{"compound": "CsRe(PO₄)₂", "space_group": "P3̄, #147", "method": "r2SCAN", "⟨μ_spin(Re)⟩ including induced moments [μ_B]": 2}
{"compound": "KIrAsO6", "space_group": "P312", "method": "r2SCAN", "⟨μ_spin(Ir)⟩ including induced moments [μ_B]": 2.9}
{"compound": "FeRh4Al5", "space_group": "P4/mmm", "method": "r2SCAN", "⟨μ_spin(Fe)⟩ including induced moments [μ_B]": 0.30}
{"compound": "Zn₃MnS₄", "space_group": "P4̄3m, #215", "method": "r2SCAN", "⟨μ_spin(Mn)⟩ including induced moments [μ_B]": 5}
{"compound": "RbFe2AuCl8", "space_group": "P-1", "method": "r²SCAN+U+rVV10", "⟨μ_spin(Fe)⟩ including induced moments [μ_B]": 5}
{"compound": "InTiVF₆", "space_group": "C2/c, #15", "method": "r²SCAN+U", "⟨μ_spin(Ti)⟩ including induced moments [μ_B]": 1, "⟨μ_spin(V)⟩ including induced moments [μ_B]": 3}
{"compound": "Rb₂MnH₅", "space_group": "P4/mmm, #123", "method": "r2SCAN", "⟨μ_spin(Mn)⟩ including induced moments [μ_B]": 3.77}
{"compound": "HfNbCr", "space_group": "Imma, #74", "method": "r2SCAN", "⟨μ_spin(Cr)⟩ including induced moments [μ_B]": 1.44}
{"compound": "TaCoAs", "space_group": "Pnma, #62", "method": "r2SCAN", "⟨μ_spin(Co)⟩ including induced moments [μ_B]": 0.79}
{"compound": "K₃PtO₂", "space_group": "Pnnm, #58", "method": "r2SCAN", "⟨μ_spin(Pt)⟩ including induced moments [μ_B]": 1}
{"compound": "Cr₂NiIr", "space_group": "P4/mmm, #123", "method": "r2SCAN", "⟨μ_spin(Cr)⟩ including induced moments [μ_B]": 2.3}
{"compound": "C₈H₂₂MnSi₂", "space_group": "P1̄, #2", "method": "r2SCAN", "⟨μ_spin(Mn)⟩ including induced moments [μ_B]": 4.77}
{"compound": "EuAg₂Te₂", "space_group": "P3̄m1, #164", "method": "r²SCAN+U", "⟨μ_spin(Eu)⟩ including induced moments [μ_B]": 6.98}
{"compound": "NiCo(TeO₃)₂", "space_group": "C2, #5", "method": "r²SCAN+U", "⟨μ_spin(Ni)⟩ including induced moments [μ_B]": 2, "⟨μ_spin(Co)⟩ including induced moments [μ_B]": 3}
{"compound": "CrRuO₄", "space_group": "I4₁md, #109", "method": "r2SCAN", "⟨μ_spin(Cr)⟩ including induced moments [μ_B]": 2.43, "⟨μ_spin(Ru)⟩ including induced moments [μ_B]": 2.42}
{"compound": "CaNiSc₄O₈", "space_group": "R3m, #160", "method": "r²SCAN+U", "⟨μ_spin(Ni)⟩ including induced moments [μ_B]": 2}